DFT results

Calculations on a C atom (bonded to 2 H and 2 C; C-C 1.52 to 1.53 Å) of intact adsorbed BuOH on dried amorphous SiO2, with strained, exposed Si and 1.4 free OH per nm² (coverage 0.69 per nm²) with HSE06 ΔSCF on r²SCAN+rVV10 geometries (remark: its lab check passed, but had no case like this; one small patch, and a learned potential made the glass; the surface is metastable, as it has a lower form) yield a C 1s core-level binding energy (CLBE, from the surface's pre-adsorption vacuum level, aligned to one measured peak) of 290.80 eV.